Calculated properties

| compound | method | remark | result |
|---|---|---|---|
| Ag2GeS3(110) (Cmc21) covered by HfO2(11-1) (P21/c), fit 2 | r²SCAN+rVV10 | - | interfacial work of separation 0.959 J m-2; shortest interatomic distance across the interface 1.80 Å; interface dipole barrier -0.520 eV |
| P42/mnm SnO2(101) on R-3m Ba3V2O8(0001), fit 2 | r²SCAN+rVV10 | - | interfacial work of separation 0.515 J m-2; shortest interatomic distance across the interface 2.85 Å; interface dipole barrier 1.16 eV |
| ZrOS(100) (P213) covered by CaSe(100) (Fm-3m) | r²SCAN+rVV10 | - | interfacial work of separation 1.26 J m-2; shortest interatomic distance across the interface 2.40 Å; interface dipole barrier 0.179 eV |
| Cr(110) (Im-3m) covered by Au(110) (Fm-3m), fit 2 | r²SCAN+rVV10 | - | interfacial work of separation 3.64 J m-2; shortest interatomic distance across the interface 2.64 Å; junction contact potential 0.201 eV |
| P4/nmm NdOCl(001) on P42/nmc ZrO2(001) | r²SCAN+rVV10 | - | interfacial work of separation 0.237 J m-2; shortest interatomic distance across the interface 2.93 Å; interface dipole barrier -0.268 eV |
| Fddd TiSi2(111) on Pnma Ni2Si(101) | r²SCAN+rVV10 | - | interfacial work of separation 3.25 J m-2; shortest interatomic distance across the interface 2.17 Å; junction contact potential -0.466 eV |
| AlInP2(001) (P-4m2) [zincblende (100)] covered by La4Ti3O12(10-14) (R-3) | r²SCAN+rVV10 | - | interfacial work of separation 1.05 J m-2; shortest interatomic distance across the interface 2.11 Å; interface dipole barrier -1.29 eV |
| 4H SiC(11-20) covered by Au(111) (Fm-3m), fit 2 | r²SCAN+rVV10 | this method failed a lab check: work of separation | interfacial work of separation 2.14 J m-2 |
| I41/amd YPO4(100) on P3121 BaZnO2(10-10) | r²SCAN+rVV10 | - | interfacial work of separation 1.42 J m-2; shortest interatomic distance across the interface 2.18 Å; interface dipole barrier 2.76 eV |
| AlN(10-10) (P63mc) covered by HfN(100) (Fm-3m) | r²SCAN+rVV10 | this method failed a lab check: work of separation | interfacial work of separation 1.94 J m-2 |
| HgCdTe2(100) (P-4m2) [zincblende (110)] covered by KBr(110) (Fm-3m), fit 2 | r²SCAN+rVV10 | - | interfacial work of separation 0.469 J m-2; shortest interatomic distance across the interface 2.84 Å; interface dipole barrier -1.27 eV |
| P(010) (Cmce) covered by SrSe(100) (Fm-3m) | r²SCAN+rVV10 | - | interfacial work of separation 0.473 J m-2; shortest interatomic distance across the interface 3.27 Å; interface dipole barrier -0.546 eV |